MnAu3Al2 (Cmmm) by r²SCAN → shortest Au–Al distance 2.69 Å, shortest Mn–Au distance 2.77 Å
Ca3CuMg (P2_1/m, no. 11) by r²SCAN → elastic modulus c44 14.2 GPa, elastic modulus c55 10.4 GPa, elastic modulus c66 18.5 GPa, elastic modulus c15 0.2 GPa, elastic modulus c25 4.1 GPa, elastic modulus c35 -6.3 GPa
Pd3Zn (I4/mmm, no. 139) by r²SCAN → CIE L* 84, CIELAB a* 1, b* (CIELAB color) 3, chroma in the CIE L*a*b* colour space 3
ThCr2Si2-type Co2NdSi2 by r²SCAN → Nd 5d partial density of states at the Fermi level per eV per Nd atom 0.51, Co 3d partial density of states at the Fermi level per eV per Co atom 0.63, Si 3p partial density of states at the Fermi level per eV per Si atom 0.18